[rev-vdW-DF2] the reaction Ta((CH3)3CN)(N(CH3)2)N* → Ta((CH3)3CN)(N(CH3)2)* + N* on N-terminated ε-TaN(10-11): Ta-N distance in the transition state (breaking bond) = 3.05 Å, magnitude of the transition state's imaginary frequency (rigid slab) = 104 cm-1, net Bader charge on the adsorbate in the transition state = -0.77 e, zero-point correction to the forward barrier = 0.00 eV